Simulation summary

We ran r²SCAN on diffusion of interstitial H in hexagonal TaSi2 (tantalum disilicide) [P6_222, #180] (at the highest saddle for diffusion in three dimensions, H next to 3 Si and 1 Ta) and found that its nearest H–Si separation is 1.71 Å, its nearest H–Ta separation is 1.81 Å, its distance from H to the nearest ideal Si lattice site is 1.55 Å and its jump length λ of the hydrogen atom is 1.13 Å.